First-principles data

[r²SCAN+rVV10] Zn₂Pb₃CdO₆ in Cmm2: mass per unit volume = 7.866 g/cm³, mean nearest-neighbor separation = 2.113 Å, a = 5.724 Å, b = 17.27 Å, unit-cell edge length c = 4.103 Å, ⟨d⟩ from the Pb site to its 4 NNs = 2.353 Å
[DFT (PBEsol)] Ir₂LaAsSi in I4mm: cell volume per atom = 17.6 Å3/atom